## amorphous In-Ga-Zn-O (In:Ga:Zn = 1:3:2), O atom (bonded to 2 Ga and 1 Zn at 1.82 to 2.00 Å), non-defective cell, melt-quench realization 8
HSE06 on r²SCAN geometries results
remark: such values missed their lab check; a learned potential made the glass
¹⁷O quadrupolar coupling constant C_Q: 5.82 MHz